Compound, Space group, Functional, Result
LaCl2I, R-3m, HSE06+D3(BJ), me* 1.00 m₀
ordered ZnSn0.5Si0.5O3, R3, r2SCAN+D3(BJ)-ATM, theoretical smallest valence-to-conduction band gap at the same k-point 2.923 eV